[r²SCAN+U+rVV10] tetragonal Fe2Bi2O5 [I4/mmm]: computed E_g = 1.50 eV
[r²SCAN] AlTi2C MAX phase [P63/mmc]: ΔH_f = -0.79 eV atom⁻¹
[r²SCAN+rVV10] monoclinic Zn3RhAs3 [C2/m]: computed E_g = 0.00 eV
[r²SCAN+rVV10] orthorhombic IrSe2 (iridium diselenide) [Pnma], without spin polarization: ΔH_f = -0.41 eV atom⁻¹
[G0W0@HSE06 with spin-orbit coupling] rhombohedral ordered Hf0.5Ti0.5C [R-3m]: signed inversion gap at the G0W0 level (negative when bands are inverted) = -0.07 eV, classification margin from one-shot GW = 0.04 eV, persistent inversion energy in the single-shot GW approximation = -0.04 eV
[r²SCAN] orthorhombic Ba2OI2 [Ibam]: magnetic moment per atom = 0.00 μB per atom
[r²SCAN] LaFeSi [P-6m2]: ΔH_f = -0.36 eV atom⁻¹
[r²SCAN] monoclinic Sn5ZnCu2Ca4 [Pm]: shear modulus μ = 26 GPa, Young's modulus E = 67 GPa
[r²SCAN+U+rVV10] monoclinic Cu2O5Se [C2/c]: volume per atom = 11.4 A^3/atom
[r²SCAN] monoclinic Sn2Tl2Pm7Ca5N4 [P2/m]: shear modulus μ = 54.8 GPa, Young's modulus E = 131 GPa
[r²SCAN] rhombohedral Re2TaC2 [R-3m], (10-14) slab: specific surface energy = 3.31 J m-2
[r²SCAN+rVV10] hexagonal ReGaI6 [P6322]: computed E_g = 0.49 eV